transition-state theory on ωB97M-V//PBE0-D3(BJ) run on gas-phase reaction Ti(OEt)4 + H2 → TiH(OEt)3 + EtOH (remark: not checked against measurements) finished: log10 of the pseudo-first-order rate constant in s⁻¹ at 100 Pa of co-reactant and 200 °C = -12.3, log10 of the pseudo-first-order rate constant in s⁻¹ at 100 Pa of co-reactant and 300 °C = -9.5, log10 of the pseudo-first-order rate constant in s⁻¹ at 100 Pa of co-reactant and 400 °C = -7.6
transition-state theory on HSE06-D3(BJ)//r²SCAN+rVV10 run on H-terminated Si(001)-(2×1) apart from the reaction site, with one subsurface Ga atom directly below the reaction site, reaction Ge2H6(g) → GeH3* + GeH3* (dissociative adsorption) at the two atoms of one dimer (bare Si and bare Si), periodic surface cell, 2.36 nm² (remark: r2SCAN+rVV10 missed its lab check on barriers) finished: log10 of the rate constant in s⁻¹ from the adsorbed state at 800 °C = 10.4, log10 of the rate constant in s⁻¹ from the adsorbed state at 1000 °C = 10.8
RPBE//r²SCAN+rVV10 run on adatom-bearing Cu(111), reaction Cu(hfac)* → Cu(hfac)(g) at the added Cu atom (originally bonded to 3 Cu), 1.37 nm^2 surface supercell (remark: not checked against measurements) finished: desorption energy of the volatile etch product = 1.14 eV
DD-r²SCAN run on InGaZnO₄ (IGZO) (space group P2/m), silver incorporated on the gallium sublattice, cation-ordered structure, total magnetic moment 1 μB for q = +1 and 0 μB for q = 0 (remark: such values missed their lab check) finished: vertical emission energy for radiative electron capture at charge state +1 = 2.04 eV, vertical defect-to-conduction-band transition energy, initial charge 0 = 4.07 eV, vertical photoionisation energy for hole release from charge state +1 = 2.05 eV